DFT results

According to PBE+D3, Sn4S6TeSe (space group Cm) (remark: doubtful: it includes the strain energy of another functional's geometry) has an E_mix (ref. Sn2S3Se and Sn2S3Te, both Ima2) of 0.620 meV atom⁻¹.